Task: estimate the DFT (PBE) result for rutile MoO2 (space group P42/mnm) (on the lattice of PtO2) (remark: doubtful).
Answer: density of states N(E) averaged over approximately E_F ± 0.2 eV 0.333 states/eV per atom

Q: What does CHGNet 0.3.0 (machine-learned potential) give for delafossite PdCoO₂ (space group R3̄m) (ε_[11̄00] = -3%, uniaxial)?
A: The E_strain is 2.812 meV atom⁻¹ and the uniaxial normal stress (compression negative) is -2.945 GPa.

Task: estimate the rev-vdW-DF2 result for trigonal Bi1 Ge1 Sb3 Te7 (space group P3m1) (-3.6% isotropic strain within the (0001) plane).
Answer: E_strain 18.96 meV atom⁻¹ and average in-plane normal stress (+ tensile, − compressive) -2.741 GPa

Q: What does PBE+D3(BJ) give for monoclinic Se8 Ta1 Ti1 Zr2 (space group C2/m) ((100)-plane biaxial strain: +1.5%, cell clamped out of plane) (remark: doubtful: the average over energy may be far from the value at the Fermi level itself, and can even change the other way)?
A: The density of states N(E) averaged over approximately E_F ± 0.4 eV is 0.357 states/eV per atom.

Q: What does PBE+D3(BJ) give for trigonal S4 V1 Zr1 (space group P3̄m1) (-0.5% isotropic strain within the (0001) plane)?
A: The lattice strain Δd/d_0 of the (0001) planes is 0.200 %.

Task: estimate the DFT (PBEsol) result for trigonal Fe8 Hf3 Nb1 (space group P3m1).
Answer: density of states N(E) averaged over approximately E_F ± 0.4 eV 0.918 states/eV per atom, spin polarisation of the electronic states near the Fermi level -4.02 % and largest local magnetic moment (spin contribution) 2.033 μ_B

Q: What does DFT (PBEsol) give for Zr3HfO8 (space group Pmm2)?
A: The calculated direct gap E_g,dir is 4.191 eV.

Task: estimate the PBE+D3(BJ) result for GaNbS4 (space group P2/m) (-1.5% biaxial strain in the (100) plane).
Answer: a 5.559 Å, cell length b 3.370 Å, unit-cell parameter c 6.088 Å, ρ 4.239 g/cm^3, mean nearest-neighbour distance 2.404 Å and shortest Ga–neighbor distance in the first coordination shell 2.375 Å

Task: estimate the SevenNet-l3i5 (machine-learned potential) result for tetragonal Bi1 Na1 O2 (space group P4mm) (remark: doubtful: it relaxed to a cell whose proportions differ from the given one's by over 8%).
Answer: formation energy -1.21 eV atom⁻¹

When Hg (I4/mmm) is measured, a = 3.991 Å (β, tetragonal, 72 K) and the density is 14.77 g/cm³ (β, tetragonal, from X-ray lattice constants).
Q: What does DFT (PBEsol) give for beta-Hg (space group I4/mmm)?
A: The a is 3.803 Å, the unit-cell parameter c is 3.329 Å, the ρ is 13.84 g/cm^3 and the mean nearest-neighbour distance is 3.162 Å.

Task: estimate the PET-OMat-S (machine-learned potential) result for rutile VO2 (space group P42/mnm) (+1% uniaxial strain along [100]).
Answer: E_strain 0.610 meV atom⁻¹ and uniaxial normal stress (compression negative) 1.841 GPa

Q: What does PET-OMat-S (machine-learned potential) give for tetragonal Co3 Mn3 Pt2 (space group P4mm) (ε_[110] = +2.4%, uniaxial) (remark: not the ground state)?
A: The mean atomic volume is 13.3 Å^3/atom.

Task: estimate the DFT (PBE) result for tetragonal Ge1 O6 Pb1 Ti2 (space group I4mm) (-1% isotropic strain within the (001) plane).
Answer: harmonic mean of the directional hole effective masses 0.870 mₑ, E_strain 1.544 meV atom⁻¹ and average in-plane normal stress (+ tensile, − compressive) -1.773 GPa

Task: estimate the PET-OMAD-S (machine-learned potential) result for V2WNb2C5 (space group R-3m) (+2% biaxial strain in the (0001) plane, other dimensions held).
Answer: E_strain 15.74 meV atom⁻¹ and average in-plane normal stress (+ tensile, − compressive) 12.17 GPa

Task: estimate the DFT (PBEsol) result for monoclinic Mo1 O6 W1 (space group P2₁) (ε_[100] = +2%, uniaxial).
Answer: mean atomic volume 13.8 Å^3/atom

Q: What does optB88-vdW give for monoclinic Hf1 Pt1 S4 (space group P2/m) (-3.6% isotropic strain within the (100) plane)?
A: The E_strain is 26.50 meV atom⁻¹ and the average in-plane normal stress (+ tensile, − compressive) is -5.848 GPa.